Simulation summary

| Formula | Space group | Case | Method | Remark | Result |
|---|---|---|---|---|---|
| amorphous InGaZnO4 | - | In atom (bonded to 6 O; 3.55 Å from the defect) at interstitial H (charge -1; as H on metal; nearest metals Zn at 1.6 Å, Ga at 1.7 Å, Zn at 3.0 Å, Zn at 3.2 Å and Ga at 3.3 Å) | LAK on r²SCAN geometries | such values missed their lab check, which had only other elements; a learned potential made the glass; usually not the lowest form at this charge | ¹¹⁵In quadrupole coupling C_Q (eQV_zz/h) 232 MHz |
| magnesium-doped ZrO₂ in the polar Pca2_1 phase, Mg on 9.38% of cation sites with compensating V_O on 4.69% of O sites | - | unstressed, one Zr₂₉Mg₃O₆₁ SQS, uniform polarization inversion, polar → tetragonal → reversed polar | r²SCAN | not checked against measurements; a more distorted form of the stress-free polar phase is lower; probably an upper bound | ferroelectric switching barrier 18.6 meV per formula unit |
| an isolated pair of neutral Cl and Cr atoms | - | lowest electronic state found, spin-unrestricted | scalar-relativistic r²SCAN | - | difference between the numbers of majority- and minority-spin electrons at 1.8 Å 5; difference between the numbers of majority- and minority-spin electrons at 2 Å 5 |
| amorphous In-Ga-Zn oxide (In:Ga:Zn = 10:1:1) | - | O atom (bonded to 4 In; 1.81 Å from the defect) at an O vacancy holding one H (charge +1; as H on metal; the missing O was bonded to 4 In; nearest metals In at 2.1 Å, In at 2.2 Å, In at 2.3 Å, In at 2.6 Å and In at 3.5 Å) | r²SCAN | not checked against measurements; a learned potential made the glass; without the cell's charged background, about 0.2 eV higher per unit of positive charge; with the core hole its sign may differ | initial-state O 1s core-level shift (CLS) from the mean O binding energy in the defect-free film -0.18 eV; defect-induced initial-state shift in the O 1s binding energy of the same atom 0.02 eV |
| a-Al₂O₃ | - | reaction Al-O + H2O → Al-OH + H-O of one molecule with one Al-O bond, one scissile bond of 1.83 Å chosen for a low-energy transition state and product, 5 O around the attacked Al, 3 Al around the leaving O at 118° and 148° to the scissile bond | r²SCAN+rVV10 | not checked against measurements; a learned potential made the glass; other bonds change too; the search is unsure in glasses with a metal; includes a lasting rearrangement of the glass | pre-reactive complex energy relative to the separated reactants (free molecule and empty glass) -1.05 eV |
| C1 Ta1 | Fm3̄m | nickel impurity atoms dissolved, rich limits from the elemental reference phases or the onset of spontaneous vacancy formation, neglecting secondary compound phases | PBEsol on r²SCAN geometries | the same calculation in r2SCAN missed its lab check; this route is in doubt | equilibrium activation energy for diffusion by the Ta vacancy mechanism, relative to its most stable site (Ta-rich limit) 8.35 eV; equilibrium activation energy for diffusion by the Ta vacancy mechanism, relative to its most stable site (C-rich limit) 7.06 eV |
| aqueous conversion of [Hg(C5H7O2)(H2O)]⁺ (linear, singlet, ligand bound by 1 C) to [Hg(C5H7O2)(H2O)2]⁺ (T-shaped, singlet, ligand bound by 1 C) | - | balanced by liquid water; ligand, in any protonation state: acetylacetonate | r²SCAN-D4/SMD//B3LYP-D4 with no outer waters | not checked against measurements | change in standard Gibbs free energy at 25 °C 1.0 kJ mol⁻¹ |
| SiH2Cl adsorbed on Si-terminated C54-TiSi2(111) precovered with 10.3 Cl per nm² | - | 1.36 nm² cell | r²SCAN+rVV10//rev-vdW-DF2 | the same calculation in rev-vdW-DF2 missed its lab check on clean surfaces; the surface itself rearranges; an adsorbed state may be short-lived; the layer has a lower arrangement that the search missed; may include a further rebuilding of the surface | formation energy w.r.t. SiH₄(g) + HCl(g) + H₂(g) -1.11 eV; adsorption energy relative to that on the clean surface (positive = destabilized) 0.23 eV |
| w-AlN:Y with Y at 8.33% of cation sites | - | (0001)-oriented film at +2% biaxial strain, single Al₄₄Y₄N₄₈ special quasirandom structure | PBEsol | the same calculation in r2SCAN+rVV10 missed its lab check | εxx^∞ (x ⊥ c) 4.90; ion-clamped dielectric constant parallel to c 5.09 |
| bare TiN(100) surface | - | reaction SiMe2(tBu)(NMe2) → C8H20NSi* + H* (by C-H scission, on the surface's metal atoms; SiMe2(tBu)(NMe2) = (tert-butyl)(dimethylamino)dimethylsilane), A = 1.16 nm² per cell | rev-vdW-DF2//r²SCAN+rVV10 | r2SCAN+rVV10 missed its lab check on barriers | barrier height measured from the adsorbed state 1.82 eV; ΔE‡ relative to the separated reactants 0.95 eV |
| gaseous CHI⁺ | - | doublet, cation of: iodomethylene | ωB97X-D3(BJ) | - | ZPE correction 0.295 eV |
| adsorbed Mo(CO)₆ on amorphous SiO₂ at an OH coverage of 4.1 groups per nm² | - | associative (non-dissociative) adsorption at 0.69 nm⁻² | HSE06-D3//r²SCAN+rVV10 | the same calculation in r2SCAN+rVV10 missed its lab check; one small patch, and a learned potential made the glass; the surface is metastable, as it has a lower form | E_ads (negative for stable adsorption) -0.89 eV |